First-principles data

According to HSE06 ΔSCF, the mean line of the regular As atoms inside the GaAs in a stack of HfO2 on GaAs(110) (remark: one small model of the interface) has a ΔE<sub>B</sub>(As 3d) relative to AsH<sub>3</sub>(g) (solid from E<sub>VBM</sub> of GaAs, gas from E<sub>vac</sub>) of -8.38 eV.